We ran HSE06+D3 on xenon difluoride (XeF2) (space group #139) (under 6 GPa) and found that its calculated Eg is 3.90 eV.

When W2Mo (space group #63) is calculated with optB88-vdW, the calculated Eg is 0.00 eV.

We ran B3LYP on Ga4AlSb2As3 (space group R3m) and found that its calculated Eg is 0.43 eV.

When AgInSn (space group #26) is calculated with PBEsol, the calculated Eg is 0.00 eV.